MnVSrB6 (Imm2), nonmagnetic calculation
functional: r2SCAN
density ρ: 4.96 g cm⁻³
cohesive energy per atom: 5.63 eV/atom
DOS at the Fermi level: 0.488 per eV per atom